Simulation summary

Cd5OTe4 [I-4m2], at 1.5 GPa | PBEsol | CBM effective mass 0.05 m_0
intermetallic MnFe6 [C2/m], +3% uniaxial strain along [010] | r2SCAN (remark: not the ground state; doubtful: it relaxed to a cell whose proportions differ from the given one's by over 8%) | atomic volume 13 Å³/atom
Ca2SiS4 [P21/m] | optB88-vdW | atomic volume 22 Å³/atom
Ca2Ni3CuGaSi [P3m1] | SOGGA | ΔEf -0.4 eV/atom
Ba3Fe2SnO9 (barium iron tin oxide) [P-3m1] | LDA (remark: doubtful: it includes the strain energy of another functional's geometry) | ΔEf -2.3 eV/atom
Pb4HgSe5 (lead mercury selenide) [I4/mmm] | PET-MAD-S 1.6 (machine-learned potential) | bulk modulus 47 GPa
MgTi2TaO6 (magnesium titanium tantalum oxide) [R3] | PET-OMat-S (machine-learned potential) | atomic volume 11 Å³/atom
SrRhH6 (strontium rhodium hydride) [R-3m] | SevenNet-0 (machine-learned potential) | min. optical phonon freq. at Γ (imag. as negative) -350.6 cm-1
CsRbAg2SSe [Amm2] | PBEsol | atomic volume 36 Å³/atom
WSi (tungsten silicide) [P213], +4.5% uniaxial strain along [111] | LDA | near-Fermi-level density of states (DOS, window half-width ≈ 0.2 eV) 0.604 states/eV per atom | strain-induced change in total energy 29.75 meV/atom | uniaxial stress σ (positive in tension) 14.73 GPa
ZrCd2Sb [I-4m2] | r2SCAN | ΔEf -0.2 eV/atom
Ta2GaC (tantalum gallium carbide) [R-3m] | r2SCAN | elastic stiffness constant C13 137.9 GPa | elastic stiffness constant C33 302.7 GPa | elastic stiffness constant C44 30.29 GPa | Poisson's ratio (Voigt–Reuss–Hill average) 0.358 | polycrystalline longitudinal sound velocity 4.663 km s⁻¹ | aggregate shear-wave velocity VS 2.196 km s⁻¹